When CH3CH(CH3)OH* dissociation to CH3CH(CH2)OH* + H* at the (0001) surface of ruthenium is calculated with harmonic transition-state theory on rev-vdW-DF2 (remark: this method missed its lab check on barriers), the base-10 logarithm of the forward reaction rate constant in s⁻¹ at 200 °C is 7.2, the base-10 logarithm of the forward reaction rate constant in s⁻¹ at 300 °C is 8.1, the base-10 logarithm of the forward reaction rate constant in s⁻¹ at 400 °C is 8.7, the log₁₀(k_−1/s⁻¹), reverse step, per site with θ = 1 for each reacting adsorbate, T = 300 °C is 5.9 and the log₁₀ of the surface reaction probability per collision from the gas phase at 300 °C is -0.9.